Computed values

* As₂SeS₂, nanosheet, in-plane strain: +1%, biaxial: DFT-PBE calculated band gap 2.0 eV
* Sr2Ca2Bi2O [Imm2]: DFT-PBEsol bulk modulus 39 GPa
* Cd2ZnSeTe2 [Imm2]: DFT-PBE hole mass (harmonic mean over directions) 0.133 m_e
* NiO [R3̄m]: DFT-PBEsol lattice constant a 2.923 Å, lattice constant c 7.090 Å, density 7.095 g/cm³, mean distance to the nearest neighbour 2.060 Å [experiment: a = 4.18 Å (NaCl type, rhombohedrally distorted), density 6.79 g/cm³ (trigonal, 296 K, X-ray density)]
* RuPtO₄ [Cmmm], +1% [010] uniaxial strain: DFT-PBEsol longest distance from Pt to its first shell of neighbours 2.002 Å, mean transverse strain -0.196 %
* WMo₃S₄Se₄ [P3m1], biaxial ε∥ = +2%, (0001) plane: PBE+D3(BJ) (remark: doubtful: the gap is so narrow that the bands may be inverted) hole mass (harmonic mean over directions) 0.766 m_e
* Mg5Zn3O8 [R3m], -1.5% biaxial strain in the (0001) plane: PBE+D3 calculated band gap 2.7 eV
* RbAu₄In₂ [I4/mcm], +1.6% [001] uniaxial strain: DFT-PBE (remark: doubtful) density of states within about 0.4 eV of the Fermi level 0.370 states/eV per atom, energy relative to the unstrained cell 2.342 meV/atom
* YRu2P2 [I4/mmm]: DFT-PBEsol (remark: without LO-TO splitting) highest zone-center phonon frequency 433 cm⁻¹
* HfSnS₄ [P3̄m1], biaxial ε∥ = -0.8%, (0001) plane: HSE06@PBE calculated band gap 1.8 eV
* Ge₈Se₃Te₅ [Cm], biaxial ε∥ = -1.5%, (001) plane: DFT-r2SCAN longest distance from Se to its first shell of neighbours 3.225 Å, strain normal to the (001) plane 1.366 %
* MgCd5S3Se3 [Pm]: DFT-PBE mean electron effective mass 0.11 electron masses
* PbHfSb₂S₂ [P4mm]: PET-MAD-S 1.6 (machine-learned potential) formation energy -0.6 eV per atom
* InB₃N₄ [P4̄3m]: GFN1-xTB (tight binding) volume 8 Å³ per atom
* Hf₂AgCd [P4mm], biaxial ε∥ = +3%, (001) plane: DFT-PBE lattice constant a 3.295 Å, lattice constant c 7.827 Å, density 11.28 g/cm³, mean distance to the nearest neighbour 2.983 Å, shortest distance from Ag to its first shell of neighbours 2.934 Å, longest distance from Ag to its first shell of neighbours 3.295 Å
* ST12 Ge, +1.5% [110] uniaxial strain: DFT-PBEsol energy relative to the unstrained cell 1.454 meV/atom, uniaxial stress, positive in tension 1.520 GPa
* Mo₂SeTe₃ [P3m1], at 1 GPa: PBE0@PBE calculated smallest direct gap 2.067 eV
* Al₄P₂AsSb [Pmm2], +2% [010] uniaxial strain: DFT (LDA) volume 23 Å³ per atom
* 4H-ZnS, (0001) in-plane biaxial strain of -2.25%, no out-of-plane cell relaxation: Stillinger-Weber (force field) lowest optical phonon at the zone centre (negative if imaginary) 66.87 cm⁻¹
* Sc₂O₃ [R3̄c]: DFT (LDA) (remark: doubtful: it includes the strain energy of another functional's geometry) formation energy -3.9 eV per atom [experiment: Sc2O3 (Ia-3): formation enthalpy -1909.9 kJ/mol (298 K)]
* CdHgTe₂ [P4/mmm], [001] axis strained by +1.5%, remaining dimensions unchanged: DFT (LDA) density of states within about 0.2 eV of the Fermi level 0.484 states/eV per atom, energy relative to the unstrained cell 2.085 meV/atom, uniaxial stress, positive in tension 1.636 GPa
* Au₂BrI [Amm2], biaxial ε∥ = -2%, (010) plane: PBE+D3 (remark: doubtful: it includes the strain energy of another functional's geometry) energy relative to the unstrained cell 9.374 meV/atom
* Pb₃CdSeTe₃ [Pmmm], -1.2% [010] uniaxial strain: DFT-PBEsol uniaxial stress, positive in tension -1.533 GPa
* Co₂PdNi [P2₁/m]: EAM (force field) lowest optical phonon at the zone centre (negative if imaginary) 102.1 cm⁻¹
* LuGaAl₂O₆ [R3], biaxial ε∥ = -1.2%, (101̄0) plane: HSE06@PBE calculated smallest direct gap 5.835 eV
* K₂CuMnF₆ [P4mm]: PBE+U lattice constant a 4.189 Å, lattice constant c 8.277 Å
* Pb₂GeSiO₈ [C2/m]: DFT (LDA) volume 11 Å³ per atom
* B₂PN, nanosheet, uniaxial strain of -1.6% parallel to the shortest primitive vector: GFN1-xTB (tight binding) hole mass (harmonic mean over directions) 0.338 m_e, energy relative to the unstrained cell 4.900 meV/atom, uniaxial stress, positive in tension -2.729 N/m
* ThNi₂Si₂ [I4/mmm]: DFT-r2SCAN lowest optical phonon at the zone centre (negative if imaginary) 106.2 cm⁻¹
* Mg2Pb [Fm-3m], +3% uniaxial strain along [001]: DFT-PBEsol lowest optical phonon at the zone centre (negative if imaginary) 167.9 cm⁻¹
* CuGaSSe [Cc]: PBE+D4 calculated smallest direct gap 0.281 eV [experiment: CuGaSSe (I-42d): optical gap 1.92 eV (temperature not clearly stated, probably 77 K, absorption)]
* Ge3Sn [Cm]: DFT (LDA) (remark: doubtful: it includes the strain energy of another functional's geometry) formation energy 0.1 eV per atom